Simulation summary

HSE06 with spin–orbit coupling run on SrAg2GeS4 [I222] finished: undoped conductivity over relaxation time (a, 900 K) = 0.00072 ×10¹⁸ per Ω m s, undoped conductivity over relaxation time (b, 900 K) = 0.00054 ×10¹⁸ per Ω m s, undoped conductivity over relaxation time (c, 900 K) = 0.00032 ×10¹⁸ per Ω m s